According to r²SCAN, monoclinic LaAs₅ [P2₁/m] has an elastic constant (C11) of 71.4 GPa, an elastic constant (C12) of 36.7 GPa, an elastic constant (C13) of 34.9 GPa, an elastic constant (C22) of 135 GPa, an elastic constant (C23) of 17.5 GPa and an elastic constant (C33) of 109 GPa.
According to r²SCAN, monoclinic Y₅UN₆ [C2/m] has a net magnetic moment of 0.09 μB per atom.
According to r2SCAN shifted to the HSE06 gap, YZrF7 [P21] has a refractive index at 589 nm (at 3° from a) of 1.47, a refractive index at 589 nm (along b) of 1.48 and a refractive index at 589 nm (nearly perpendicular to the ab plane) of 1.49.
At the r2SCAN+rVV10 level, monoclinic RaSeF [C2/m] shows a volume of 26.0 Å³ per atom.
At the r²SCAN level, monoclinic Ni₂PdSi₂ [C2/m] shows a colour CIELAB (L*) of 77, a colour CIELAB (a*) of -1, a colour CIELAB (b*) of 7 and a colour CIELAB (C*) of 7.
According to r2SCAN+U, triclinic NaMo₂O₂(PO₄)(P₂O₇) [P1̄] has a mean electron effective mass of 27.00 electron masses.
According to r²SCAN, monoclinic AuAsP₂O₈ [C2/m] has a mean Bader charge (Au) of 0.63 e, a mean Bader charge (As) of 3.09 e, a mean Bader charge (P) of 3.90 e and a mean Bader charge (O) of -1.44 e.
According to r²SCAN, rhombohedral ScCu₄ZnGa₂ [R3̄m] has an absorption of a small sphere in water (400 to 700 nm) of 17 μm²/μm³ and an absorption of a small sphere in water (700 to 1350 nm) of 5.2 μm²/μm³.
At the r2SCAN with spin–orbit coupling level, triclinic C₁₂H₁₇NO₄ [P1̄] shows a valence spin splitting of 0.00 meV, a valence spin splitting coefficient α of 0.00 eV Å, a conduction spin splitting of 0.00 meV and a conduction spin splitting coefficient α of 0.00 eV Å.
According to r2SCAN+U, tetragonal LaAcCr₂O₈ [I4̄m2] has an electron mass (along c) of 1.2 m_e.
At the r²SCAN level, triclinic Fr₄Pd(PO₄)₂ [P1̄] shows a nearest neighbours (P–O) of 1.52 Å, a nearest neighbours (Pd–O) of 2.03 Å and a nearest neighbours (Fr–O) of 3.10 Å.
According to r2SCAN+U, orthorhombic Li₂FeGeO₄ [Pmn2₁] has a mean spins with what they induce (Fe) of 4 μB.
At the r²SCAN level, hexagonal ScAgGa [P6₃/mmc] shows a volume of 18.4 Å³ per atom.
At the r²SCAN level, tetragonal Ti₄MoFe₃ [P4/mmm] shows a unscreened plasma energy of free electrons of 4.53 eV, a least unscreened plasma energy over polarisations of 3.10 eV, a lowest plasmon of 10.38 eV, a sunlight absorbed by an opaque piece of 40 %, a daylight through a 10 nm film of 13 % and a width of hyperbolic range of 0.00 eV.
At the r2SCAN+rVV10 level, BaAg2SnSe4 [Ama2] shows a gap slope with pressure of 33.8 meV/GPa, a calculated gap slope with log volume of -1.30 eV, a calculated least direct gap slope with log volume of -2.20 eV and a hydrostatic bulk modulus of 38.5 GPa.
At the r²SCAN level, ScMgPd [I4mm] shows a mean Bader charge (Sc) of 1.41 e, a mean Bader charge (Mg) of 1.29 e and a mean Bader charge (Pd) of -2.69 e.